DFT results

crystal  symmetry  case  method  remark  cell spin magnetic moment [μ_B]  maximum local spin moment [μ_B]
scrutinyite-type O2Sn  -  Mn_Sn defect, doped with 12.5% manganese  DFT-LDA  -  3  2.863
Ga7InSe7Te  P1  neutral V_Ga defect (site 3 of 7), cell size N_atoms = 32  GAM  doubtful: the moment doesn't fit the electron count, so bands are partly filled on this k-mesh  0.756  0.165
OsSi2  Cmce  Mn_Os defect (site 2 of 2), 1-in-8 replacement  rVV10  -  0.999  1.056
Cd2HgMnTe4  Pmm2  Bi_Mn defect, 1-in-4 replacement  Hartree-Fock  -  4  4.853